SrS3 in P-421m, (100) surface, 6.7 Å film by HSE => IP 6.02 eV
In3AlAs4 (indium aluminum arsenide) in #156, (11-20) slab, thickness t = 4.2 Å by HSE => IP 5.88 eV
BaAgI3 (barium silver iodide) in #12, (001) slab, thickness t = 15.2 Å by GGA-PBEsol => IP 5.19 eV
K2TlPO4 in Imm2, (100) surface, 14.2 Å film by r²SCAN+D4 => IP 5.32 eV
radium telluride(001) surface in #225, thickness t = 10.7 Å by LAK => IP 4.45 eV
zirconium(II) iodide, neutral V_I (site 2 of 2) in a sheet, cell size N_atoms = 36 by LDA => IP 3.73 eV
Cd4ZnSe5 (cadmium zinc selenide) in #160, (11-20) slab, thickness t = 8.5 Å by HSE => IP 6.29 eV
Sb6Se4Te5 in #12, sheet, 2 monolayers by TASK => IP 4.68 eV
ScAgSe2 (scandium silver selenide) in #164, (10-10) slab, thickness t = 13.4 Å by r²SCAN => IP 5.62 eV
germanium(II) telluride in #166, sheet, 2 monolayers by LDA => IP 4.42 eV
WSTe, sheet by EV93 (remark: doubtful) => IP 5.40 eV
MgCd5Te6 (magnesium cadmium telluride) in #8, (010) slab, thickness t = 13.7 Å by GGA-PBEsol => IP 5.40 eV
SnGeBi4Te8, sheet by GGA-PBEsol => IP 4.93 eV
In4GaP5 in I-4, (100) surface, 18.3 Å film by HSE => IP 4.91 eV
rubidium aluminate(110) surface in #122, thickness t = 11.9 Å by r²SCAN => IP 4.89 eV
CdIn2GeAs4(100) surface in #121, thickness t = 6.0 Å by GGA-PBEsol => IP 4.83 eV